First-principles data

RhGe4 (P3121, trigonal), (10-10) surface, 14.3 Å film | WC | density of electronic states g(E) within roughly 0.2 eV on either side of the Fermi level: 0.326 states/eV per atom
Ti2TaGe (P4/mmm, tetragonal) | r²SCAN | density of electronic states g(E) within roughly 0.2 eV on either side of the Fermi level: 0.748 states/eV per atom | mean carrier speed at the Fermi energy: 3.021 10⁵ m/s
Mg4PtSi2 (R-3m, rhombohedral), (11-20) surface, 4.4 Å film | optB88-vdW | density of electronic states g(E) within roughly 0.2 eV on either side of the Fermi level: 0.411 states/eV per atom
VNi2Al (Fm-3m), (110) surface, 10.1 Å film | r²SCAN | density of electronic states g(E) within roughly 0.2 eV on either side of the Fermi level: 0.838 states/eV per atom
CoNiSi (Pnma, orthorhombic), (001) surface, 14.0 Å film | r²SCAN | density of electronic states g(E) within roughly 0.2 eV on either side of the Fermi level: 0.836 states/eV per atom
Y3Rh2Au3, (10-10) slab, about 12 Å thick (on the ordered crystal's own axes), with Pd for the outermost Rh | BEEF-vdW (remark: doubtful) | density of electronic states g(E) within roughly 0.2 eV on either side of the Fermi level: 0.602 states/eV per atom
Ru2NiCuAl4 (I4mm, tetragonal), (100) surface, 6.0 Å film | PBEsol | density of electronic states g(E) within roughly 0.2 eV on either side of the Fermi level: 0.649 states/eV per atom
MoReS3Se (P2/m), sheet, 3 layers | r2SCAN+D3(BJ) | density of electronic states g(E) within roughly 0.2 eV on either side of the Fermi level: 0.486 states/eV per atom